At the transition-state theory on HSE06-D3(BJ)//r²SCAN+rVV10 level, iodoethane adsorbed on amorphous Al2O3 with 7.2 OH per nm² (1.11 nm² cell) (remark: not checked against measurements; one patch of a glass that a learned potential made; the slab has a lower form) shows a molecular desorption activation energy from the local Arrhenius slope at 250 °C of 0.66 eV, a log10 of the molecular desorption rate constant in s⁻¹ at 150 °C of 8.5, a log10 of the molecular desorption rate constant in s⁻¹ at 250 °C of 10.1, a log10 of the molecular desorption rate constant in s⁻¹ at 350 °C of 11.1 and a log10 of the molecular desorption rate constant in s⁻¹ at 450 °C of 11.8.
At the transition-state theory on rev-vdW-DF2//r²SCAN+rVV10 level, the reaction [C2H3O2]* + Ru(chd)(CO)3 → [C2H3O2]Ru(chd)(CO)2* + CO (Ru(chd)(CO)3 = tricarbonyl(1,3-cyclohexadiene)ruthenium) at a full inhibitor layer of acetic acid (bound by AcOH → C2H3O2* + ½ H2; 5.6 per nm²), less one molecule per cell, on bare TiN(100) (1.78 nm² cell, gas at 10 Pa) (remark: not checked against measurements; from a constrained structure, not a true saddle; its electronic state is in doubt; the final products' energy is unknown; with estimated vibrations) shows a log10 of the net rate per site in s⁻¹ at 150 °C, for this reaction in the absence of competing ones of -31.7, a log10 of the net rate per site in s⁻¹ at 250 °C, for this reaction in the absence of competing ones of -26.2 and a log10 of the net rate per site in s⁻¹ at 350 °C, for this reaction in the absence of competing ones of -22.4.
At the ωB97M-V//ωB97X-D3(BJ) level, gaseous SSF (name: fluorosulfidosulfur) (remark: not checked against measurements) shows an electron affinity (adiabatic) of 1.97 eV.
According to rev-vdW-DF2//r²SCAN+rVV10, the reaction Hf(NMe2)4 → Hf(NMe2)3* + NMe2* (Hf(NMe2)4 = tetrakis(dimethylamido)hafnium) on bare amorphous HfO₂ surface (in-plane cell area 1.19 nm²) (remark: r2SCAN+rVV10 missed its lab check on barriers; one patch of a glass that a learned potential made; other bonds change too; the adsorbed molecule has a nearly broken bond) has an activation barrier from the adsorbed state of 0.36 eV.
According to HSE06-D3//r²SCAN+rVV10, GeH₄ adsorbed on a bare AlN(101̄0) slab (coverage 1.08 per nm², reacted: split into GeH3 (on N) and H (on Al), 1 Ge-H bond opened) (remark: not checked against measurements; other products may be lower) has a reactive adsorption energy E_ads vs. gas-phase adsorbate (more negative = stronger binding) of -2.24 eV.
At the HSE06 level, Zr on Cd's site in zinc-blende CdS (F-43m) (remark: less sure for a partly filled d or f shell) shows an E(+/2+) - E_VBM of 1.92 eV and an E_CBM - E(+/2+) of 0.19 eV.
According to scalar-relativistic PBE0, the isolated neutral He–Pt diatomic system (lowest electronic state found, relative to the separated-atom limit) (remark: not checked against measurements; lacks spin-orbit coupling, which matters here) has an E_int at R = 0.6 Å of 140.8 eV, an E_int at R = 0.7 Å of 80.33 eV, an E_int at R = 0.8 Å of 46.71 eV, an E_int at R = 0.9 Å of 27.21 eV, an E_int at R = 1 Å of 15.69 eV and an E_int at R = 1.1 Å of 8.902 eV.
At the PBEsol ΔSCF on r²SCAN geometries level, C on O's site next to Ge on Si's site in α-quartz SiO2 (P3221) (charge -2, atom: Si with 3 O at 1.63 to 1.65 Å and 1 C at 1.79 Å, part of the defect) (remark: such values missed their lab check; the frozen core may make Si's shifts 10 to 20% too large) shows a ΔEB(Si 2p) relative to the perfect crystal of -2.79 eV.